Computed values

With r²SCAN+U, we obtain for Li2NiF6 in #162 a strongest infrared line of 609 cm⁻¹, a strength of the strongest infrared line of 730 km/mol per formula unit, a strength per volume of all the infrared lines of 33.11 km/mol per Å³, a share of the strongest infrared line in the strength of all of 26 % and a highest vibration at Γ, without the longitudinal shift of 620 cm⁻¹.
Calculations on TiH in #225 with r²SCAN+rVV10 yield a magnetic moment of 0.00 μB per atom.
With r²SCAN+rVV10, we obtain for ZrGeTe3Se in Pmn21 a density-of-states mass of the electrons of 1.29 mₑ, an electron mass in the lightest direction of 0.43 mₑ, an electron mass in the heaviest direction of 1.10 mₑ, an electrons' distance to the next band at their edge of 0.00 eV, a density-of-states mass of the holes of 1.29 mₑ and a hole mass in the lightest direction of 0.75 mₑ.
Calculations on SrGa2GeO6 in #63 (temperature: 300) with Boltzmann equation in PET-MAD, on a structure that the potential relaxed and DFT didn't yield a share of the lattice thermal conductivity that is tunnelling between modes at 300 K by the Boltzmann equation in a learned potential of 4 %, a share of the heat-carrying phonons' scattering that is by four-phonon collisions at 300 K by the Boltzmann equation in a learned potential of 3 % and a free path beyond which half of the heat is carried at 300 K by the Boltzmann equation in a learned potential of 31.0 nm.